DFT results

We ran HSE06+D3 on Si2HCl5 (P21/c) and found that its cell parameter a is 7.431 angstrom, its cell parameter along the b axis is 12.73 angstrom, its c-axis lattice parameter is 10.14 angstrom, its density is 1.702 g/cm^3, its avg. NN distance rNN is 1.893 angstrom and its conventional unit cell angle β is 107.6 °. We ran GGA-PBEsol on TaNbO5 (P4/nmm) and found that its single-crystal elastic constant C33 is 176.6 GPa, its single-crystal elastic constant C44 is 39.92 GPa, its Voigt-Reuss-Hill Poisson ratio ν_VRH is 0.324, its longitudinal wave speed cL in a polycrystal is 5.530 km s⁻¹, its shear sound speed (polycrystalline) is 2.821 km s⁻¹ and its Debye temperature ΘD from the average sound velocity is 389.8 K.